Compound; Space group; System; Functional; Remark; Result; expt.
ZnBeSe₂; No. 122; [110], [001] shear strain component = +1.5%; r2SCAN meta-GGA; -; "energy relative to the unstrained cell 0.746 meV/atom; shear stress 0.806 GPa"; -
Nb₆Cu₃Ag; No. 38; biaxially strained by -1.5% in the (010) plane; SG4; -; density of states within about 0.2 eV of the Fermi level 0.602 states/eV per atom; -
GaAlBAs₃; No. 20; -; DFT-LDA; -; formation energy -0.19 eV/atom; -
AlSb; F-43m; -1% uniaxial strain along [110]; HSE06 hybrid DFT; -; "calculated smallest direct gap 2.246 eV; energy relative to the unstrained cell 0.824 meV/atom; uniaxial stress, positive in tension -0.881 GPa"; unstrained AlSb (F-43m): smallest direct gap 2.2 eV
Mo₃RhPt₂; No. 123; -; WC; -; formation energy -0.27 eV/atom; -
MgTi2O4; Fd-3m; +3% biaxial strain in the (110) plane, other dimensions held; GFN1-xTB (tight binding); -; lowest optical phonon at the zone centre (negative if imaginary) 35.89 cm⁻¹; -
FrGaO₂; No. 122; at the lattice parameters of FrInO₂; r2SCAN0; doubtful; calculated smallest direct gap 4.470 eV; -
Sc₃InYN₅; No. 44; -; PBE0; -; calculated band gap 2.30 eV; -
Li₃NbV₂Co₃Al₃; No. 44; -; HSE06 hybrid DFT; -; calculated band gap 0.91 eV; -
SrCoF6; R-3m; -; WC; doubtful: it includes the strain energy of another functional's geometry; formation energy -2.49 eV/atom; -
Ti3N2O3; Cmcm; -; HSE06 hybrid DFT; -; calculated smallest direct gap 2.893 eV; -
SrSnTe₂; No. 8; -; HSE06 hybrid DFT; -; mean distance from the Te site to its 6 nearest neighbours 3.310 Å; -